DFT results

r²SCAN run on HgGa2O4 in Fd-3m finished: volume = 11.8 Å³ per atom
r²SCAN run on TiTa2C3 in P-3m1 finished: volume = 10.8 Å³ per atom